Task: estimate the WC result for Ga_Ti in CTi₂ (space group #141) (substituted fraction x = 1/16) (remark: doubtful: it includes the strain energy of another functional's geometry).
Answer: substitution energy 2.09 eV

Task: estimate the r²SCAN result for Mg_In in InPd₂Zn (space group #123) (substituted fraction x = 1/8).
Answer: density of states within about 0.4 eV of the Fermi energy 0.357 states/eV per atom

Q: What does HSE06 give for S_O in zircon-type O₄ScV (substituted fraction x = 1/24)?
A: The length of lattice vector c is 6.161 Å, the average distance from the impurity site to its closest neighbour is 2.044 Å and the per-atom volume change ΔV/V0 is 3.586 %.

Q: What does PBEsol+DMFT give for Hf4Fe (space group I4/m)?
A: The largest lasting magnetic moment of any d shell in the paramagnetic regime is 0.438 Bohr magnetons, the largest instantaneous d-shell magnetic moment is 1.733 Bohr magnetons and the QP mass enhancement is 1.221.